Formula & Symmetry & Theory & Electron mobility at n = 10¹⁹ cm⁻³ and 900 K (AMSET) [cm²/(V s)] \\
\hline
Mg4CdTe5 & P3m1 & AMSET without the carriers' screening of phonons (r²SCAN's bands fitted to HSE06's, with spin-orbit coupling) & 29 \\
AgZnInSe3 & Cm & AMSET without the carriers' screening of phonons (r²SCAN's bands fitted to HSE06's, with spin-orbit coupling) & 106 \\